First-principles data

Co6Pd (space group #12) by PBEsol → electronic density of states near the Fermi level (within about 0.2 eV) 1.059 states/eV per atom, spin polarization near the Fermi level -72.64 %, max. atomic spin moment m_s 1.796 μ_B
CaIr2Pb7 (space group I4/mmm), on the lattice of CaIr2In7 by MS-PBEl → electronic density of states near the Fermi level (within about 0.2 eV) 0.411 states/eV per atom